Computed values

When substitutional Zr on the Al site at the (111) intrinsic stacking fault in AlP (aluminum phosphide) (F-43m) (charge +1, relative to its site in the bulk on the polar fault's lower-energy side) is calculated with HSE06 on r2SCAN geometries (VASP) (remark: not checked against measurements; uncertain by about 0.005 eV from the potential step across the fault), the E<sub>site</sub> at d = 0.4 Å from the fault center (cation-face side, hexagonal layer) is -0.060 eV, the relative defect energy ΔE at a hexagonal (h) site 2.8 Å from the fault mid-plane towards the anion-polar face is 0.021 eV and the E<sub>seg</sub> (cubic stacking, 3.6 Å from the fault midplane toward the cation face) is -0.061 eV.

We ran PBEsol on rescaled r2SCAN geometries (VASP) on Sb on Si's site at the coherent twin boundary on (111) in Si (Fd-3m) (charge 0, with its carrier, as in a heavily doped crystal, relative to its site in the bulk) (remark: not checked against measurements) and found that its segregation energy in a hexagonally stacked layer 1.2 Å from the fault centre is -0.045 eV and its segregation energy in a cubic-stacked layer 2.0 Å from the fault centre is -0.022 eV.

When P on Si's site at the single Shockley stacking fault (3,1) on (0001) in SiC (P63mc) (4H polytype, Zhdanov numbers counted towards the Si face, charge +1, relative to its cubic site in the bulk on the polar fault's lower-energy side) is calculated with HSE06 on r2SCAN geometries (VASP) (remark: not checked against measurements; uncertain by about 0.005 eV from the potential step across the fault), the relative energy of the site in a cubic-stacked layer 0.9 Å from the fault centre towards the anion-terminated face is 0.040 eV, the E<sub>site</sub> at d = 1.6 Å from the fault center (cation-face side, hexagonal layer) is 0.120 eV and the relative energy of the site in a cubic-stacked layer 3.5 Å from the fault centre towards the anion-terminated face is -0.001 eV.

When the Au interstitial at an extrinsic (111) SF in Ge (Fd-3m) (charge +1, relative to its lowest site in the bulk) is calculated with r2SCAN (VASP) (remark: not checked against measurements; the reference site may not be converged), the lower of 2 distinct segregation energies at 0.0 Å from the fault centre with 6 germanium neighbours is -0.071 eV, the highest of 2 different relative site energies adjacent to 6 germanium atoms at a distance of 0.0 Å from the middle of the fault is -0.066 eV, the E<sub>site</sub> at d = 1.7 Å from the fault center (next to 6 Ge) is -0.129 eV, the lower of 2 distinct segregation energies at 3.3 Å from the fault centre with 6 germanium neighbours is -0.024 eV, the highest of 2 different relative site energies adjacent to 6 germanium atoms at a distance of 3.3 Å from the middle of the fault is 0.049 eV and the E<sub>site</sub> at d = 4.9 Å from the fault center (next to 6 Ge) is -0.118 eV.